DFT results

crystal	system	theory	remark	energy relative to the main interface site (in place of Ti, in the second atomic layer of TiSi) [eV]	energy relative to the main interface site (in place of Ti, in the interior of TiSi) [eV]
Sc-for-Ti substitution at the TiSi/Si interface, TiSi(111) ∥ Si(001)	impurity sheet density 1.12×10¹⁴ cm⁻²	DFT-HSE06	an idealized interface; the same calculation in r2SCAN failed its lab check	0.00	0.74